Compound & Space group & Case & experiment & Theory & Remark & Result \\
\hline
rhombohedral BaBiO3 & R-3 & +1.6% uniaxial strain along [0001], other dimensions held & - & PET-OMat-S (machine-learned potential) & - & lowest optical phonon at the zone centre (negative if imaginary) -52.38 cm⁻¹ \\
Cd₃Zn₃S₂Se₄ & P3m1 & under uniaxial strain of +0.8% in the [11̄00] direction & - & r2SCAN meta-GGA & - & lowest optical phonon at the zone centre (negative if imaginary) 24.43 cm⁻¹ \\
MgCu₂GeSe₄ & I4̄2m & uniaxial [001] strain of +3%, laterally clamped & - & PET-OMat-S (machine-learned potential) & - & lowest optical phonon at the zone centre (negative if imaginary) 58.46 cm⁻¹ \\
BaCd₂ & P6/mmm & - & - & PET-OMat-S (machine-learned potential) & doubtful: it relaxed to a cell whose proportions differ from the given one's by over 8% & lowest optical phonon at the zone centre (negative if imaginary) 63.25 cm⁻¹ \\
Cs₄Na₂Li₂TeSe₃ & Fmm2 & at p = 4.5 GPa & - & PET-OMat-S (machine-learned potential) & - & lowest optical phonon at the zone centre (negative if imaginary) 50.47 cm⁻¹ \\
VNi₆Bi & P4/mmm & -1% equibiaxial strain in (001) & - & HSE06 hybrid DFT & - & lowest optical phonon at the zone centre (negative if imaginary) 43.38 cm⁻¹ \\
CsHSe & Pm & - & - & r²SCAN+rVV10 & - & lowest optical phonon at the zone centre (negative if imaginary) 43.73 cm⁻¹ \\
MgZrCuZn & F4̄3m & - & - & r2SCAN meta-GGA & - & lowest optical phonon at the zone centre (negative if imaginary) 124.0 cm⁻¹ \\
Pd₃AgCu₂ & P4/mmm & - & - & PET-OMAD-S (machine-learned potential) & - & lowest optical phonon at the zone centre (negative if imaginary) 89.16 cm⁻¹ \\
K₃HCl₂ & P3̄m1 & in the Rb₃HCl₂ lattice & - & r2SCAN meta-GGA & - & lowest optical phonon at the zone centre (negative if imaginary) 48.26 cm⁻¹; mean electronic relative permittivity 2.233; long-wavelength refractive index (mean over directions) 1.494; birefringence (extraordinary less ordinary index) -0.005 \\
MgC2 & P42/mnm & -0.5% biaxial strain in the (001) plane & - & DFT-LDA & - & lowest optical phonon at the zone centre (negative if imaginary) -114.0 cm⁻¹; mean electronic relative permittivity 4.365; long-wavelength refractive index (mean over directions) 2.089; birefringence (extraordinary less ordinary index) -0.170 \\
ReNi₈ & I4/mmm & - & - & DFT (PBEsol) & - & lowest optical phonon at the zone centre (negative if imaginary) 155.3 cm⁻¹ \\
Cd6S5Se & Pmm2 & - & - & PET-MAD-S 1.6 (machine-learned potential) & - & lowest optical phonon at the zone centre (negative if imaginary) 30.05 cm⁻¹; mean lattice thermal conductivity at 300 K 7.059 W/(m K); mean lattice thermal conductivity at 300 K with a single isotope of each element 7.281 W/(m K) \\
Ga₄PAsSb₂ & Pmm2 & - & - & r2SCAN meta-GGA & - & lowest optical phonon at the zone centre (negative if imaginary) 52.95 cm⁻¹ \\
NdOF & P4/nmm & - & - & MACE-MPA-0 (machine-learned potential) & - & lowest optical phonon at the zone centre (negative if imaginary) 81.53 cm⁻¹ \\
TiAl3-type TaPd₃ & - & under uniaxial strain of +3.6% in the [100] direction & - & DFT-LDA & - & lowest optical phonon at the zone centre (negative if imaginary) 129.2 cm⁻¹ \\
magnesium aluminate spinel & Fd3̄m & - & thermal conductivity 0.15 W/(cm K), or 15 W/(m K) (spinel, single crystal, 298 K) & DFT (PBEsol) & - & lowest optical phonon at the zone centre (negative if imaginary) 254.3 cm⁻¹; mean lattice thermal conductivity at 300 K 34.41 W/(m K); mean lattice thermal conductivity at 300 K with a single isotope of each element 34.82 W/(m K) \\
h-BN & P63/mmc & +3.6% shear strain between [11-20] and [0001] & - & DFT-LDA & - & lowest optical phonon at the zone centre (negative if imaginary) 50.34 cm⁻¹ \\
Sc₄As₃S & Cmmm & +2% equibiaxial strain in (001) & - & HSE06 hybrid DFT & - & lowest optical phonon at the zone centre (negative if imaginary) 110.1 cm⁻¹ \\
Zn₂SSe & P3m1 & - & - & DFT (PBEsol) & - & lowest optical phonon at the zone centre (negative if imaginary) 60.08 cm⁻¹; mean lattice thermal conductivity at 300 K 17.47 W/(m K); lattice thermal conductivity across the c axis at 300 K 17.75 W/(m K); lattice thermal conductivity along the c axis at 300 K 16.91 W/(m K); mean lattice thermal conductivity at 300 K with a single isotope of each element 18.30 W/(m K) \\
Sn3O4 & P21/c & +3.6% biaxial strain in the (100) plane & - & DFT-LDA & - & lowest optical phonon at the zone centre (negative if imaginary) 78.34 cm⁻¹ \\
Mg₃Mn₃Se₄Te₂ & P3m1 & +1% equibiaxial strain in (0001) & - & CHGNet 0.3.0+D3(BJ) (machine-learned potential) & not the ground state & lowest optical phonon at the zone centre (negative if imaginary) 11.30 cm⁻¹ \\
CaV2O6 & C2/m & -0.5% uniaxial strain along [001] & - & r2SCAN meta-GGA & - & lowest optical phonon at the zone centre (negative if imaginary) 114.5 cm⁻¹; mean electronic relative permittivity 3.741; long-wavelength refractive index (mean over directions) 1.934 \\
full-Heusler MnCo₂Ge & - & -4.5% equibiaxial strain in (001) & - & r2SCAN meta-GGA & - & lowest optical phonon at the zone centre (negative if imaginary) 218.8 cm⁻¹ \\
Cu₇Sn & Fm3̄m & - & - & HSE12 & - & lowest optical phonon at the zone centre (negative if imaginary) 77.92 cm⁻¹ \\
SnGe₁₂Si₃ & P3m1 & +1.5% equibiaxial strain in (0001) & - & DFT (PBEsol) & - & lowest optical phonon at the zone centre (negative if imaginary) 31.38 cm⁻¹ \\
Sc₃Ti₃Ru₂Al₄ & I4/mmm & - & - & r2SCAN meta-GGA & - & lowest optical phonon at the zone centre (negative if imaginary) 126.3 cm⁻¹ \\
ZnCd₃SSe₂Te & Cm & under uniaxial strain of +3% in the [010] direction & - & Stillinger-Weber (force field) & - & lowest optical phonon at the zone centre (negative if imaginary) 67.12 cm⁻¹ \\
RhPd₃Zn₄ & P4/mmm & - & - & DFT (PBEsol) & - & lowest optical phonon at the zone centre (negative if imaginary) 81.69 cm⁻¹ \\
SrScZn₂Ga₂ & P3̄m1 & in the SrYZn₂Ga₂ lattice & - & r2SCAN meta-GGA & - & lowest optical phonon at the zone centre (negative if imaginary) 76.20 cm⁻¹ \\
LiGaSSe & I2₁2₁2₁ & -2% equibiaxial strain in (010) & - & DFT (PBEsol) & - & lowest optical phonon at the zone centre (negative if imaginary) 83.11 cm⁻¹ \\
HgZn₃SSe₃ & Cm & - & - & DFT (PBEsol) & - & lowest optical phonon at the zone centre (negative if imaginary) 28.41 cm⁻¹ \\